When the (11-20) face of Ba1 In1 O6 Te1 (P312) (slab thickness = 8.2 Å) is calculated with LDA, the E_vac − EF is 7.32 eV.
When an isolated sheet of Se10 Sn3 Ti2 (C2/m) (2 monolayers) is calculated with LDA, the E_vac − EF is 6.08 eV.
We ran LDA on a (110)-oriented slab of Sc4 Sr1 Zn5 (thickness ≈ 7 Å, indices referred to the ordered cell, Ca substituted for the outermost Sr) and found that its E_vac − EF is 3.06 eV.
When a (101)-oriented slab of Au1 Bi2 Y1 (~8 Å thick ({112} of the parent tetragonal lattice), outermost Bi replaced by Sn) is calculated with BEEF-vdW, the E_vac − EF is 4.48 eV.
When lead incorporated on the indium sublattice in a sheet of ordered In0.5Ga0.5Te (site fraction 1/9) is calculated with vdW-DF-cx (remark: doubtful), the E_vac − EF is 4.38 eV.
We ran r²SCAN on the (11-20) face of Bi1 P1 Sc2 (P6_3/mmc) (slab thickness = 7.6 Å) and found that its E_vac − EF is 4.11 eV.
When the (100) surface of La2AgGa2 (P4/mbm) (14.2 Å film) is calculated with r²SCAN+D3(BJ), the E_vac − EF is 3.05 eV.
We ran HSE06 on the (100) face of N5 Zr4 (I4/m) (slab thickness = 10.8 Å) and found that its E_vac − EF is 2.18 eV.